Simulation summary

Within r2SCAN, Be2Hf (P6/mmm, no. 191) is found to have a mean atomic volume of 13.1 A^3/atom.

Zn2AuRb (R-3m, no. 166) was studied in PBEsol, where its resistivity of a square wire of width 8 nm at 300 K equals 20.2 μΩ-cm.

Within r2SCAN with the coupling to phonons, RhMgTe (F-43m, no. 216) is found to have an electronic heat capacity coefficient γel (r2SCAN functional) of 5.04 mJ/(mol K²).

Within HSE06, ordered K0.5Na0.5AuH3 (P4/m, no. 83) is found to have a calculated band gap of 2.93 eV.

ZnBN (P-6m2, no. 187) was studied in r2SCAN+rVV10, where its mean atomic volume equals 11.8 A^3/atom.

SrNaSb (Pnma, no. 62) was studied in r2SCAN+rVV10, where its electron effective mass for density of states calculations equals 1.35 mₑ, its lightest principal electron mass equals 0.41 mₑ, its maximum directional electron effective mass equals 1.42 mₑ, its splitting between the lowest and next conduction bands at the conduction band minimum equals 0.00 eV, its density of states effective mass of holes mdh equals 1.13 mₑ and its hole effective mass in the lightest direction equals 0.46 mₑ.

SnHfN2 (R3m, no. 160) was studied in optB86b-vdW, where its mean atomic volume equals 14.9 A^3/atom.

Within r2SCAN+rVV10, ZrS3 (P21/m, no. 11) is found to have a magnetic moment per atom of 0.00 μ_B/atom.

Within PBEsol, Sc2B (R-3m, no. 166) (wavelength: 633, thickness: 10) is found to have a smallest eigenvalue of the plasma frequency tensor of 1.69 eV, an ωp,mid/ωp,max (principal values) of 1, a reflectance at 633 nm of 66 %, a plasmonic quality factor −ε1/ε2 at 633 nm of 0.82, a L* value of 79 and a CIELAB red–green component of 4.

Within PBEsol, SnLiBr3 (R3c, no. 161) is found to have a mass per unit volume of 4.29 g/cm^3.

Nb2BiCsO7 (Pmc21, no. 26) was studied in HSE06, where its mean atomic volume equals 15.7 A^3/atom.

Within r2SCAN, Mg6PdPt (P-6m2) is found to have a formation energy from the elements of -0.50 eV/atom.

CsSi4(SeH)3Se7 (P1) was studied in r2SCAN, where its optical dielectric constant calculated with r2SCAN equals 4.15.

NdCdOBr3 (P-3m1) (temperature: 300) was studied in Boltzmann equation in r2SCAN+rVV10, where its average lattice thermal conductivity at 300 K from the Boltzmann transport equation with r2SCAN equals 3.30 W m-1 K-1, its 300 K lattice thermal conductivity (LTC) in the lowest-κ direction from r2SCAN Boltzmann transport calculations equals 0.40 W m-1 K-1, its lattice thermal conductivity anisotropy κ_max/κ_min at 300 K (dispersion-corrected r2SCAN) equals 11.9, its mean fractional phonon linewidth ⟨Γ/ω⟩ at T = 300 K from vdW-corrected r²SCAN equals 2.8 % and its fractional contribution of intermode tunnelling to κph at T = 300 K from the phonon Boltzmann equation in r2SCAN equals 4 %.

SrLiP (P63/mmc, no. 194) was studied in r2SCAN+rVV10, where its formation energy from the elements equals -1.16 eV/atom.

Within PBEsol, MoHfSc2 (Fm-3m, no. 225) is found to have a formation energy from the elements of 0.31 eV/atom.